| Compound | Symmetry | System | Theory | Remark | Result | lab value |
|---|---|---|---|---|---|---|
| InGa2As2Sb | I-4m2, no. 119 | Mg_Ga, 1/10 substitution | SCAN0 | doubtful | net spin moment of the cell 1 μB | - |
| Ba2ZrTiO6 | P4mm, no. 99 | Sc_Ti, 1/4 substitution | RS-DDH | doubtful: the k-mesh, or the interpolation on it, may be too coarse | net spin moment of the cell 0.500 μB; largest spin moment on one atom 0.135 μB | - |
| Mg5Bi | R32 | (10-10) surface, 8.0 Å film | HSE06 hybrid DFT | doubtful: it includes the strain energy of another functional's geometry | surface energy 0.6 J/m² | - |
| La2Y3 | R-3m, no. 166 | (11-20) surface, film 5.4 angstroms in thickness | HSE06 hybrid DFT | - | theoretical band gap 0.0 eV | - |
| MnGa4 | R-3m, no. 166 | W_Mn, 1/6 substitution | PBEsol+DMFT | - | largest lasting moment of a d shell in the paramagnet 0.621 μB; largest instantaneous moment of a d shell 1.978 μB | - |
| HfTa2Nb2 | - | (0001) film, about 10 Å thick (on the ordered crystal's own axes), with Mo for the outermost Ta | DFT (PBEsol) | - | work function 4.3 eV | - |
| SiO2 | I4_1/amd, no. 141 | - | vdW-DF-C09 | - | theoretical widest gap near the Fermi level 6.473 eV; theoretical gap between filled and empty levels 6.473 eV | SiO2 (phase not stated): band gap 9.0 eV (300 K) |
| Ba2HgO2Br2 | C2/m, no. 12 | - | HSE06 hybrid DFT | - | volume 27 Å³ per atom | - |